DFT results

compound; space group; system; theory; result
magnesium iron boride (Mg3FeB8); Cmmm; +1.5% biaxial strain in the (001) plane; PET-OMat-S (machine-learned potential); "elastic strain energy 4.683 meV/atom; average in-plane stress (tensile positive) 5.339 GPa"
PbCdSSe; R3m; +2% uniaxial strain along [0001], other dimensions held; DFT (PBEsol); "elastic strain energy 2.761 meV/atom; applied uniaxial stress (σ > 0 for tension) 1.821 GPa"